crystal & symmetry & case & lab value & method & result \\
\hline
Al$_{6}$Ag & R$\bar{3}$ & - & - & PBEsol & lattice constant a 7.546 Å; c-axis length 6.951 Å; density 3.921 g/cm³; average nearest-neighbour interatomic distance 2.823 Å \\
TiSb2 & I4/mcm & +1% biaxial strain in the (001) plane & unstrained TiSb2 (CuAl2 type, I4/mcm): a = 6.666, c = 5.817 Å & PBEsol & lattice constant a 6.701 Å; c-axis length 5.667 Å; density 7.605 g/cm³; average nearest-neighbour interatomic distance 2.876 Å; d$_{min}$(Sb–first shell) 2.897 Å; longest Sb bond length in the first coordination shell 2.910 Å \\
α-cristobalite SiO2 & P41212 & at 3 GPa & SiO2 (cristobalite, tetragonal, P41212) at ambient pressure: density 2.3 g/cm³; SiO2 (α cristobalite, P41212) at ambient pressure: a = 4.97, c = 6.92 Å & PBEsol & lattice constant a 4.800 Å; c-axis length 6.547 Å; density 2.646 g/cm³; average nearest-neighbour interatomic distance 1.620 Å; d$_{min}$(O–first shell) 1.620 Å; longest O bond length in the first coordination shell 1.623 Å \\
ordered Ga$_{0.25}$Al$_{0.75}$As & P$\bar{4}$m2 & - & - & PBEsol & lattice constant a 4.017 Å; c-axis length 11.34 Å; density 4.086 g/cm³; average nearest-neighbour interatomic distance 2.458 Å \\
CsBr2F & P4/mmm & +3% biaxial strain in the (001) plane & - & r²SCAN & lattice constant a 4.399 Å; c-axis length 7.292 Å; density 3.668 g/cm³; average nearest-neighbour interatomic distance 2.580 Å; d$_{min}$(F–first shell) 2.458 Å; longest F bond length in the first coordination shell 2.458 Å \\
Al$_{2}$GaN$_{3}$ & P$\bar{3}$m1 & - & - & PBEsol & lattice constant a 2.905 Å; c-axis length 7.121 Å; density 5.288 g/cm³; average nearest-neighbour interatomic distance 2.043 Å \\
A15 AlMo$_{3}$ & Pm$\bar{3}$n & at 12 GPa & AlMo3 (A15, Pm-3n) at ambient pressure: a = 4.95 Å; AlMo3 (Pm-3n) at ambient pressure: density 8.2 g/cm³ & PBEsol & lattice constant a 4.846 Å; density 9.188 g/cm³; average nearest-neighbour interatomic distance 2.494 Å; d$_{min}$(Mo–first shell) 2.423 Å; longest Mo bond length in the first coordination shell 2.968 Å; (V − V$_{0}$)/V$_{0}$ -4.469 % \\
rhombohedral GeTe & - & -2% biaxial strain in the (0001) plane & unstrained GeTe (R3m): density 6.2 g/cm³ (approximate); unstrained GeTe (rhombohedral, R3m): a = 4.17, c = 10.71 Å & r²SCAN & lattice constant a 4.103 Å; c-axis length 11.32 Å; density 6.042 g/cm³; average nearest-neighbour interatomic distance 2.787 Å; d$_{min}$(Ge–first shell) 2.787 Å; longest Ge bond length in the first coordination shell 3.307 Å \\